Simulation summary

* Ca6HfSe5S3 (Fmm2, no. 42): r²SCAN0 (remark: doubtful: it includes the strain energy of another functional's geometry) Ca6HfS8–Ca6HfSe8 mixing energy (Fm-3m endmembers as reference) 9.014 meV per atom